DFT results

Within r2SCAN, substitutional Pt on the Zn site (Pt_Zn) in zinc(II) oxide (charge state 0 with 2 unpaired spins, Pt displaced off the lattice site) is found to have a displacement of Pt from the lattice site of 0.53 Å.